First-principles data

| crystal | case | theory | remark | in-plane IR intensity per cell (x + y) [km/mol] |
|---|---|---|---|---|
| amorphous SiO2 with 4.1 OH per nm² | band of the bend of OH bonded to Si (the 3rd highest in wavenumber of 3 such; one mode per cell) at the reacting site before the step O-H* + O-Si(nPr)Cl2* → (O)2Si(nPr)Cl* + HCl (earlier: Si(nPr)Cl3 binds at O-H and loses Cl as HCl), 1.5 nm² cell | PBEsol | not checked against measurements; one small patch, and a learned potential made the glass; rough, from few k-points | 230 |